formula; symmetry; case; method; remark; isotropic ¹⁷O HFCC [MHz]; anisotropic part b of the ¹⁷O hyperfine interaction (A∥ = a_iso + 2b) [MHz]; C_Q(¹⁷O) [MHz]; ∫(ρ↑ − ρ↓) dV over the atom's Voronoi cell [electrons]
monoclinic HfO2; P2_1/c; defect pair of Sr at the Hf position and S at the O position (Sr_Hf–S_O), charge +1, spin 1/2, on the O site with 3 Hf at a mean 2.08 Å, about C1 symmetry, nucleus: O with 1 S at 1.66 Å, 2 Hf at 2.19 to 2.25 Å and 1 Sr at 2.46 Å, 1.66 Å from the atom with the most spin; DD-PBE0 on HSE06 geometries; this charge is never the stable one; -23.0; -24.8; -8.01; 0.137